Calculations on an O atom (bonded to 2 Ga; 3.43 Å from the defect) at an O vacancy (charge 0; the missing O was bonded to 2 In and 1 Ga; nearest metals In at 1.3 Å, In at 1.8 Å, Ga at 2.9 Å, Zn at 3.3 Å and Zn at 3.5 Å) in amorphous In-Ga-Zn oxide (In:Ga:Zn = 1:3:2) with DFT (r2SCAN) (remark: not checked against measurements; a learned potential made the glass; with the core hole its sign may differ) yield a ΔEB(O 1s, initial state) with respect to the pristine-film O average of -0.34 eV and a ΔEB(O 1s, initial state) with respect to the same site in the defect-free cell of 0.02 eV. Calculations on an O atom (of a hydroxyl; neighbours Ga at 1.86 Å (which has 4 O), Ga at 1.90 Å (4 O); H at 0.999 Å; 1.0 Å from the defect) at interstitial H (charge -1; as a hydroxyl; nearest metals Ga at 2.4 Å, Ga at 2.5 Å, Ga at 2.5 Å, In at 2.9 Å and Ga at 3.2 Å) in amorphous InGaO_x (In/Ga = 1/2) with DFT (r2SCAN) (remark: not checked against measurements; a learned potential made the glass; metals trap two of the electrons, and in HSE06 such forms are almost never as stable as charge +1; without the cell's charged background, about 0.2 eV higher per unit of positive charge; with the core hole its sign may differ) yield a ΔEB(O 1s, initial state) with respect to the pristine-film O average of 0.14 eV and a ΔEB(O 1s, initial state) with respect to the same site in the defect-free cell of -0.14 eV. With DFT (r2SCAN), we obtain for an O atom (bonded to 1 In and 3 Ga; 2.42 Å from the defect) at interstitial H (charge -1; as a hydroxyl; nearest metals Ga at 2.3 Å, Zn at 2.6 Å, Ga at 2.6 Å, In at 2.8 Å and Zn at 2.9 Å) in amorphous In-Ga-Zn oxide (In:Ga:Zn = 1:4:1) (remark: not checked against measurements; a learned potential made the glass; metals trap two of the electrons, and in HSE06 such forms are almost never as stable as charge +1; includes a lasting rearrangement of the glass; without the cell's charged background, about 0.2 eV higher per unit of positive charge; with the core hole its sign may differ) a ΔEB(O 1s, initial state) with respect to the pristine-film O average of 0.29 eV and a ΔEB(O 1s, initial state) with respect to the same site in the defect-free cell of -0.39 eV. With DFT (r2SCAN), we obtain for an O atom (bonded to 3 Ga; 2.66 Å from the defect) (the higher in shift of 2 such) at an O vacancy holding one H (charge -1; as H on metal; the missing O was bonded to 3 Ga; nearest metals Ga at 1.5 Å, Ga at 1.8 Å, Ga at 2.2 Å, Ga at 3.3 Å and Ga at 3.4 Å) in Ga2O3 (amorphous) (remark: not checked against measurements; a learned potential made the glass; metals trap two of the electrons; without the cell's charged background, about 0.2 eV higher per unit of positive charge; with the core hole its sign may differ) a ΔEB(O 1s, initial state) with respect to the pristine-film O average of -0.01 eV and a ΔEB(O 1s, initial state) with respect to the same site in the defect-free cell of 0.07 eV. Calculations on an O atom (bonded to 1 Ga and 3 Zn; 3.02 Å from the defect) at an O vacancy holding one H (charge +1; as H on metal; the missing O was bonded to 1 Ga and 2 Zn; nearest metals Ga at 1.7 Å, Zn at 1.9 Å, Zn at 2.1 Å, Ga at 3.2 Å and Zn at 3.2 Å) in amorphous GaZnO_x (Ga/Zn = 1/5) with DFT (r2SCAN) (remark: not checked against measurements; a learned potential made the glass; without the cell's charged background, about 0.2 eV higher per unit of positive charge; with the core hole its sign may differ) yield a ΔEB(O 1s, initial state) with respect to the pristine-film O average of 0.69 eV and a ΔEB(O 1s, initial state) with respect to the same site in the defect-free cell of 0.37 eV. With DFT (r2SCAN), we obtain for an O atom (bonded to 1 In and 3 Zn; 3.16 Å from the defect) at an O vacancy (charge +2; the missing O was bonded to 4 Zn; nearest metals Zn at 2.1 Å, Zn at 2.4 Å, Zn at 2.5 Å, Zn at 3.1 Å and Zn at 3.2 Å) in amorphous In-Zn oxide (In:Zn = 1:5) (remark: not checked against measurements; a learned potential made the glass; includes a lasting rearrangement of the glass; without the cell's charged background, about 0.2 eV higher per unit of positive charge; with the core hole its sign may differ) a ΔEB(O 1s, initial state) with respect to the pristine-film O average of 0.09 eV and a ΔEB(O 1s, initial state) with respect to the same site in the defect-free cell of -0.14 eV. Calculations on an O atom (bonded to 3 In; 3.28 Å from the defect) at an O vacancy (charge 0; the missing O was bonded to 2 In and 1 Ga; nearest metals In at 1.6 Å, Ga at 1.7 Å, In at 2.2 Å, In at 3.1 Å and Zn at 3.5 Å) in amorphous phase of In-Ga-Zn-O with 3:1:1 cation stoichiometry with DFT (r2SCAN) (remark: not checked against measurements; a learned potential made the glass; with the core hole its sign may differ) yield a ΔEB(O 1s, initial state) with respect to the pristine-film O average of -0.39 eV and a ΔEB(O 1s, initial state) with respect to the same site in the defect-free cell of -0.10 eV. Calculations on an O atom (bonded to 3 In; 3.12 Å from the defect) at an O vacancy holding two H (charge 0; as two H on metals; the missing O was bonded to 2 In, 1 Ga and 1 Zn; nearest metals Zn at 2.1 Å, In at 2.2 Å, Ga at 2.3 Å, In at 2.4 Å and In at 3.3 Å) in amorphous In-Ga-Zn oxide (In:Ga:Zn = 1:2:1) with DFT (r2SCAN) (remark: not checked against measurements; a learned potential made the glass; with the core hole its sign may differ) yield a ΔEB(O 1s, initial state) with respect to the pristine-film O average of -0.35 eV and a ΔEB(O 1s, initial state) with respect to the same site in the defect-free cell of 0.23 eV.